[r2SCAN] rocksalt-TiN(001)/fcc-Al(111) interface, listed from the bottom up, matched at 10:12 surface cells, strained by up to 3%, close-packed rows parallel (remark: an idealized interface): net Bader charge per area of the lower TiN = -4.9 e/nm², net Bader charge per area of the upper Al = 4.9 e/nm²
[r2SCAN] Ti-terminated rock-salt TiN(111) / C11b MoSi2(110) junction, listed from the bottom up, matched at 7:3 surface cells, strained by up to 0.6%, each crystal's close-packed rows turned from the last one's by 19° (remark: an idealized interface): net Bader charge per area of the lower TiN = 6.2 e/nm², net Bader charge per area of the upper MoSi2 = -6.2 e/nm²
[r2SCAN] the Ti-terminated rock-salt TiN(111) / fcc Cu(111) junction, listed from the bottom up, matched at 9:13 surface cells, strained by up to 0.8%, each crystal's close-packed rows turned from the last one's by 14° (remark: an idealized interface): net Bader charge per area of the lower TiN = 6.2 e/nm², net Bader charge per area of the upper Cu = -6.2 e/nm²